When the Mg–Al complex (Mg_In–Al_In) in bixbyite diindium trioxide (charge 0, spin 1/2, on the In site with 6 O at a mean 2.18 Å and the In site with 6 O at a mean 2.19 Å, about C1 symmetry, nucleus: In with 6 O at 2.10 to 2.28 Å, 4.67 Å from the atom with the most spin) is calculated with PBEsol on HSE06 geometries (remark: a lower, rearranged state exists), the quadrupolar coupling constant CQ of ¹¹⁵In is -168 MHz and the Voronoi atomic spin population ρ is 0.003 electrons. We ran PBEsol on HSE06 geometries on the W–Mg complex (W_In–Mg_Zn) in indium gallium zinc oxide in P2/m, No. 10 (Ga and Zn ordered in rows, charge +1, spin 1, on the In site with 6 O at a mean 2.19 Å, about C1 symmetry, nucleus: In with 6 O at 2.14 to 2.23 Å, 3.34 Å from the atom with the most spin) (remark: sensitive to the k-mesh) and found that its quadrupolar coupling constant CQ of ¹¹⁵In is 147 MHz and its Voronoi atomic spin population ρ is 0.027 electrons.